Calculated properties

[rev-vdW-DF2] AgBiTeCl2 in Cmcm, orthorhombic: E_f = -0.59 eV atom⁻¹